At the CCSD(T)//ωB97X-D3(BJ) level, the dissociative attachment of a free electron to IrI(CO) (gas phase, products Ir(CO)⁻ and I) (remark: not checked against measurements; a ground state's spin is unsure) shows a thermochemical threshold energy at 0 K of 0.75 eV. According to B2GP-PLYP-D3(BJ)//ωB97X-D3(BJ), the gas-phase electron-impact dissociative ionization ZnCl2(OH2) + e⁻ → H2O⁺ + ZnCl2 + 2e⁻ (remark: not checked against measurements) has a thermochemical threshold energy at 0 K of 13.02 eV. According to r2SCAN-D4//ωB97X-D3(BJ), the gas-phase ion-pair formation e⁻ + CHCl=CHCl → CHClCCl⁺ + H⁻ + e⁻ (parent molecule: (Z)-1,2-dichloroethylene) (remark: not checked against measurements) has a thermochemical threshold energy at 0 K of 12.47 eV. According to B2GP-PLYP-D3(BJ)//ωB97X-D3(BJ), the gas-phase ion-pair formation e⁻ + SnMe3(iPr) → SnMe2(iPr)⁺ + CH3⁻ + e⁻ (remark: not checked against measurements) has a thermochemical threshold energy at 0 K of 9.14 eV. At the PBE0-D3(BJ)//ωB97X-D3(BJ) level, the gas-phase dissociative ionization e⁻ + SnH3Ph → SnH3⁺ + Ph + 2 e⁻ (remark: not checked against measurements) shows a thermochemical threshold energy at 0 K of 10.82 eV. According to B2GP-PLYP-D3(BJ)//ωB97X-D3(BJ), the electron-induced dipolar dissociation of gaseous OsI2 into I⁻ and OsI⁺ (remark: not checked against measurements) has a thermochemical threshold energy at 0 K of 8.29 eV. According to CCSD(T)//ωB97X-D3(BJ), the gas-phase ion-pair formation e⁻ + Ir(chd) → Ir⁻ + chd⁺ + e⁻ (chd: 1,3-cyclohexadiene) (remark: not checked against measurements; some of this molecule's thresholds have a large triples correction) has a thermochemical threshold energy at 0 K of 9.03 eV. According to r2SCAN-D4//ωB97X-D3(BJ), electron-impact ion-pair formation from gas-phase InCl2(OH2) producing InCl2⁻ and H2O⁺ (remark: not checked against measurements) has a thermochemical threshold energy at 0 K of 9.82 eV. At the PBE0-D3(BJ)//ωB97X-D3(BJ) level, the gas-phase dissociative ionization e⁻ + InMe2(NH3) → InMe(NH3)⁺ + CH3 + 2 e⁻ (remark: not checked against measurements) shows a thermochemical threshold energy at 0 K of 7.74 eV. According to CCSD(T)//ωB97X-D3(BJ), the appearance of F⁺ from gaseous CFBr under electron impact (co-products: CBr + 2 e⁻) has a thermochemical threshold energy at 0 K of 22.26 eV. According to PBE0-D3(BJ)//ωB97X-D3(BJ), the dissociative attachment of a free electron to SiHF2I (gas phase, products SiF2I⁻ and H) (remark: not checked against measurements) has a thermochemical threshold energy at 0 K of 0.98 eV. According to r2SCAN-D4//ωB97X-D3(BJ), the gas-phase dissociative electron attachment e⁻ + ZnH → Zn + H⁻ (remark: not checked against measurements) has a thermochemical threshold energy at 0 K of 0.41 eV. At the r2SCAN-D4//ωB97X-D3(BJ) level, e + ZnCl2(NH3) → NH3 + ZnCl2+ + 2e (dissociative ionization, gas phase) (remark: not checked against measurements) shows a thermochemical threshold energy at 0 K of 12.13 eV. At the B2GP-PLYP-D3(BJ)//ωB97X-D3(BJ) level, the gas-phase dissociative ionization e⁻ + TiClBr3 → TiBr3 + Cl⁺ + 2 e⁻ (remark: not checked against measurements) shows a thermochemical threshold energy at 0 K of 17.02 eV. At the ωB97M-V//ωB97X-D3(BJ) level, the gas-phase dissociative ionization e⁻ + PtMe(cod) → PtMe⁺ + cod + 2 e⁻ (cod: 1,5-cyclooctadiene) (remark: not checked against measurements; far from the other functionals; spin-contaminated; lacks the spin-orbit correction) shows a thermochemical threshold energy at 0 K of 10.93 eV. At the CCSD(T)//ωB97X-D3(BJ) level, the gas-phase dissociative electron attachment e⁻ + HNMe2 → NMe2 + H⁻ (parent molecule: dimethylamine) (remark: not checked against measurements) shows a thermochemical threshold energy at 0 K of 3.24 eV. According to ωB97M-V//ωB97X-D3(BJ), the gas-phase dissociative electron attachment e⁻ + Mo(NtBu)(NMe2) → Mo(NtBu) + NMe2⁻ (remark: not checked against measurements; a ground state's spin is unsure) has a thermochemical threshold energy at 0 K of 2.98 eV. According to CCSD(T)//ωB97X-D3(BJ), the gas-phase dissociative ionization e⁻ + Te(NMe2)(OH) → Te(OH)⁺ + NMe2 + 2 e⁻ (remark: not checked against measurements) has a thermochemical threshold energy at 0 K of 10.62 eV. At the r2SCAN-D4//ωB97X-D3(BJ) level, dissociative electron capture by gaseous GaH3(OH2) to give GaH2(OH2) + H⁻ (remark: not checked against measurements) shows a thermochemical threshold energy at 0 K of 2.72 eV. According to ωB97M-V//ωB97X-D3(BJ), the gas-phase dissociative ionization e⁻ + Nb(NtBu)(OH)3 → Nb(NtBu)(OH)2 + OH⁺ + 2 e⁻ (remark: not checked against measurements) has a thermochemical threshold energy at 0 K of 17.98 eV. According to PBE0-D3(BJ)//ωB97X-D3(BJ), the gas-phase dissociative ionization e⁻ + Te(OH)(OiPr) → Te(OiPr)⁺ + OH + 2 e⁻ (remark: not checked against measurements) has a thermochemical threshold energy at 0 K of 10.75 eV. At the CCSD(T)//ωB97X-D3(BJ) level, the gas-phase dissociative ionization e⁻ + Ga(Me-amd) → Ga + Me-amd⁺ (rearranged) + 2 e⁻ (Me-amd: N,N'-dimethylacetamidinato) (remark: not checked against measurements) shows a thermochemical threshold energy at 0 K of 11.94 eV. According to r2SCAN-D4//ωB97X-D3(BJ), the gas-phase ion-pair formation e⁻ + AsH(NMe2) → AsH⁻ + NMe2⁺ + e⁻ (remark: not checked against measurements; a ground state's spin is unsure; the ion is taken intact, though it has a lower isomer) has a thermochemical threshold energy at 0 K of 9.78 eV. At the B2GP-PLYP-D3(BJ)//ωB97X-D3(BJ) level, the Ni⁻ + PF3 channel in DEA to Ni(PF3) in the gas phase (remark: not checked against measurements; the double hybrid and the other functionals disagree) shows a thermochemical threshold energy at 0 K of 1.45 eV. According to CCSD(T)//ωB97X-D3(BJ), the gas-phase dissociative ionization e⁻ + ReF6 → ReF5⁺ + F + 2 e⁻ (remark: not checked against measurements; some of this molecule's thresholds have a large triples correction) has a thermochemical threshold energy at 0 K of 14.27 eV. According to r2SCAN-D4//ωB97X-D3(BJ), the gas-phase dissociative electron attachment e⁻ + SiEt2 → SiEt + C2H5⁻ (remark: not checked against measurements) has a thermochemical threshold energy at 0 K of 3.14 eV. According to r2SCAN-D4//ωB97X-D3(BJ), the gas-phase dissociative electron attachment e⁻ + CHF2CF2CH2F → CHF2CFCH2F⁻ (as loosely held pieces) + F (parent molecule: 1,1,2,2,3-pentafluoropropane) (remark: not checked against measurements) has a thermochemical threshold energy at 0 K of 2.41 eV. At the CCSD(T)//ωB97X-D3(BJ) level, the gas-phase dissociative ionization e⁻ + AlF → Al + F⁺ + 2 e⁻ (remark: not checked against measurements) shows a thermochemical threshold energy at 0 K of 24.28 eV. According to PBE0-D3(BJ)//ωB97X-D3(BJ), the appearance of I⁺ from gaseous RhOI2 under electron impact (co-products: RhOI + 2 e⁻) (remark: not checked against measurements; includes a large, rough spin-orbit shift) has a thermochemical threshold energy at 0 K of 12.37 eV. At the CCSD(T)//ωB97X-D3(BJ) level, electron-impact ion-pair formation from gas-phase GaCl(OH2) producing GaCl⁻ and H2O⁺ (remark: not checked against measurements) shows a thermochemical threshold energy at 0 K of 12.62 eV. At the ωB97M-V//ωB97X-D3(BJ) level, the gas-phase dissociative electron attachment e⁻ + Fe(NO) → Fe + NO⁻ (remark: not checked against measurements; a ground state's spin is unsure; spin-contaminated) shows a thermochemical threshold energy at 0 K of 0.69 eV. According to ωB97M-V//ωB97X-D3(BJ), the gas-phase dissociative electron attachment e⁻ + SiHMe3 → SiHMe2⁻ + CH3 (remark: not checked against measurements) has a thermochemical threshold energy at 0 K of 2.95 eV.